{"formula": "copper dialuminide (CuAl2)", "sg": "I4/mcm", "case": "unsupported Ø 0.62 nm nanowire with [110] axial orientation, made, wire stoichiometry Al12Cu6, 18 atoms in the 1D unit cell, temperature 300 K, axial current flow", "xc": "RPBE on rescaled r2SCAN geometries", "remark": "not checked against measurements; run without spin, though it may be magnetic", "Sharvin conductance [G₀]": 5.13, "ballistic Landauer conductance per cross-sectional area G/A [×10¹⁵ S/m²]": 1.25, "ballistic G/A as a fraction of the bulk value": 1.42, "σ/σ_bulk (same constant τ)": 1.13}